Simulation summary

HSE06 on r2SCAN geometries gives Be on In's site at the In core of the Lomer edge dislocation in InP (F-43m) (Burgers vector 1/2⟨110⟩, line along ⟨110⟩, glide plane (001), core structure: 5/7 ring, one defect per 16.7 Å of line) (remark: not checked against measurements; the crystal between the cell's cores is strongly sheared) a thermodynamically stable defect charge state at the core, midgap Fermi level of 1 e and a most stable charge state in the bulk with the Fermi level at mid-gap of -1 e. RPBE ΔSCF on r2SCAN+rVV10 geometries gives a surface Cu atom (bonded to 8 Cu, and to 2 C of the adsorbate; level with the adsorbate-free surface's top heavy atom; one of 2 alike) beside intact adsorbed aniline on bare Cu(100) (coverage 0.99 per nm²) (remark: its lab check passed, but had no case like this) a Cu 2p3/2 core-level binding energy relative to E$_F$ (calibrated against one experimental peak) of 932.77 eV and a Cu 2p3/2 CLS relative to the substrate component of -0.04 eV.